formula, space group, theory, result
Au6Ga2Sn, C2/m, r2SCAN, imaginary part of the interband dielectric function at 0.5 eV 108; imaginary part of the interband dielectric function at 0.75 eV 71; imaginary part of the interband dielectric function at 1 eV 44; imaginary part of the interband dielectric function at 1.25 eV 27; imaginary part of the interband dielectric function at 1.5 eV 21; imaginary part of the interband dielectric function at 2 eV 16
SrAu₃Ge, P4/nmm, r2SCAN, width of the photon-energy range with hyperbolic dispersion 0.00 eV; average interband contribution to Im(ε) in the 800–2500 nm range 24
C₁₀H₁₆N₄O₅, C2/c, r2SCAN+rVV10, atomic volume 8.8 Å³/atom
NaTl₂Al₃F₁₂, R-3m, r2SCAN, energy separation ΔE to the next valence band 0.00 eV
K₄Ta₂S₁₁, P-1, r2SCAN+rVV10 shifted to the HSE06 gap, long-wavelength refractive index 2.22; electronic contribution to the dielectric constant 4.95; refractive index at 589 nm 2.38; long-wavelength birefringence 0.090; refractive-index anisotropy at 589 nm 0.107; direct absorption onset at α = 1 μm⁻¹ 2.70 eV
ordered Cs₀.₆Rb₀.₄I, C2/m, r2SCAN+rVV10, electron mass 8° off the a-axis 0.36 m_e; effective mass of electrons in the plane perpendicular to that direction 0.35 m_e
CaZrO₃, Cmcm, r2SCAN, dNN(Zr–O) 2.08 angstrom; dNN(Ca–O) 2.31 angstrom
ScHfMn₄, F-43m, r2SCAN, bare Drude plasma energy 2.96 eV; lowest bulk plasmon energy 15.30 eV; quasi-static Q_LSPR (−ε1/ε2) at 633 nm 0.10; solar absorptance αs (opaque) 43 %; fraction of daylight transmitted by a 10-nm-thick film 24 %; average interband contribution to Im(ε) in the 800–2500 nm range 38